Calculated properties

With r²SCAN+rVV10 with HSE06 band edges, we obtain for hexagonal lanthanum(0001) on top of trigonal BaMg2Sb2(0001) (remark: this method failed a lab check: a barrier's change between two metals on one substrate) an electron barrier of 0.21 eV and a hole barrier of 0.95 eV. Calculations on 6H-SiC(000-1) with a Hf2Ga3 overlayer with DFT-r2SCAN yield an interface energy of 1.53 J/m².